DFT (PBEsol) run on Te₂Se (C2), (100)-oriented surface, d_slab = 10.8 Å finished: EA = 4.2 eV